First-principles data

Crystal  Space group  System  Functional  Remark  EA [eV]
Ag2CaSe2(11-20) surface  P-3m1  8.6 Å thick  LDA  -  4.25
BiCaS2Br(010) surface  C2/m  8.0 Å thick  HSE06  -  3.29
PtZrSSe3  Pm  nanosheet, 3-layer  MS1  doubtful  4.59
SrTe2(100) surface  I4/mcm  6.9 Å thick  PBEsol  -  3.91
BaBF5(100) surface  Pmn21  12.4 Å thick  sX-LDA  doubtful: the run may have ended in a false, metastable or unconverged electronic or spin state  1.64
RbLiCdS2  C2/m  (010) surface, 4.2 Å film  r2SCAN+D3(BJ)-ATM  -  2.13
scheelite-type sodium perrhenate(001) surface  -  5.8 Å thick  HSE06@PBE  -  3.80
ZnGa4As4S  R3m  (11-20) surface, 7.9 Å film  HSE06  -  3.69
YHOSe(100) surface  P21/m  5.1 Å thick  HISS  -  2.30
Ba2CoB2O6  C2/m  (100) surface, 8.3 Å film  r2SCAN+rVV10  not the ground state  1.53
Zn4MgS4Te(11-20) surface  R3m  5.9 Å thick  HSE06  -  3.05
In3GaPAs3  Cm  (010) surface, 4.2 Å film  HSE06  -  3.33